First-principles data

Within r2SCAN with a full core hole, an O atom (of a hydroxyl; neighbours Ga at 1.95 Å (which has 4 O), Zn at 2.07 Å (5 O), Zn at 2.36 Å (5 O); H at 0.968 Å; 0.97 Å from the defect) at interstitial H (charge +1; as a hydroxyl; nearest metals Ga at 2.3 Å, Zn at 2.6 Å, Zn at 2.9 Å, Zn at 3.6 Å and Zn at 3.6 Å) in amorphous InGaZnO4 of low density (5.53 g/cm³) (1 eV broadening, energy scale calibrated to ZnO's measured peak) (remark: not checked against measurements; a learned potential made the glass; includes a lasting rearrangement of the glass) is found to have a peak cross-section of the O K-edge absorption (1st of 3 peaks) of 1.83 Mb, a peak cross-section of the O K-edge absorption (2nd of 3 peaks) of 0.75 Mb and a peak cross-section of the O K-edge absorption (3rd of 3 peaks) of 0.52 Mb. An O atom (neighbours Ga at 1.81 Å (which has 4 O), Ga at 1.89 Å (5 O), In at 2.16 Å (6 O)) in amorphous In-Ga oxide (In:Ga = 1:1) (defect-free, quenched sample 3, 1 eV broadening, energy scale calibrated to ZnO's measured peak) was studied in r2SCAN with a full core hole (remark: not checked against measurements; a learned potential made the glass), where its peak cross-section of the O K-edge absorption (1st of 2 peaks) equals 1.20 Mb and its peak cross-section of the O K-edge absorption (2nd of 2 peaks) equals 0.83 Mb.